Calculated properties

Formula & System & Method & Remark & Result \\
\hline
N in place of one Si atom in the top plane of the Co/Si-terminated CoSi(100) surface & N relaxes off the site & rev-vdW-DF2 & this method missed its lab check on pure metals & segregation energy (from the like site 4.4 Å deep, negative if this site is favored) -1.63 eV \\
benzotriazole adsorbed on bare TiN(100) & undissociated, 0.86 molecules/nm² & vdW-DF2 & - & shortest bond from adsorbate N to surface Ti 2.23 Å \\